Simulation summary

TiTcAl2 [Fm-3m] / DFT (r2SCAN) / E_f: -0.37 eV per atom
LiAg2Al [Fm-3m] / DFT (r2SCAN) / magnetic moment per atom: 0.00 μB/atom
Li6B7C5 [P-62m] / DFT-PBE / E_f: -0.29 eV per atom
Bi2VO5 [I4mm] / r²SCAN+U / density ρ: 8.06 g/cm³
BaMg2Pb2 [P4/nmm] / DFT (r2SCAN) / density ρ: 6.52 g/cm³ / energy above the convex hull of competing phases: -37 meV atom⁻¹ / cohesive energy Ec: 2.73 eV per atom / density of states at the Fermi level: 0.24 per eV per atom [experiment: density = 6.5 g/cm³ (CaBe2Ge2 type, measured density)]
Sb3S4I [P21/m] / r²SCAN+rVV10 / atomic volume: 27.3 Å³/atom
HgAlF5 [Immm] / DFT (r2SCAN) / density ρ: 5.57 g/cm³ / energy above the convex hull of competing phases: 46 meV atom⁻¹ / cohesive energy Ec: 4.06 eV per atom
Na2Ca2Cu5O10 [C2/m] / DFT (r2SCAN) / highest magnetic moment on any atom: 0.18 Bohr magnetons / μ_0M_s: 0.05 T / modulus of the electron spin polarization P(EF): 78 % / ferromagnetic stabilization energy relative to the lowest competing magnetic order: 6 meV per magnetic atom